At the LDA level, Hf4 Si4 Ta1 W3 in I4̄2m (ε_biax = -0.75% in the (001) plane) shows a calculated band gap of 0.0 eV.

At the SevenNet-l3i5 (machine-learned potential) level, As1 Ga1 In1 P1 in Pm shows a mean atomic volume of 25 Å3/atom.

According to MACE-MPA-0 (machine-learned potential), La1 Nb1 S4 in C2/c (remark: without LO-TO splitting) has a highest optical phonon frequency at Γ of 383 cm⁻¹.

According to MACE-MPA-0 (machine-learned potential), Na1 Ni1 S4 Ti1 in Cm (at p = 2.5 GPa) has a mean atomic volume of 19 Å3/atom.